Simulation summary

iridium gold boride (IrAuB) [Fddd] / r²SCAN / principal EFG component Vzz at the B site 1.22 ×10²¹ V/m² / quadrupole asymmetry parameter for boron 0.75 / absolute value of the nuclear quadrupole coupling constant of boron 1.20 MHz / highest nuclear quadrupole resonance frequency of boron 0.654 MHz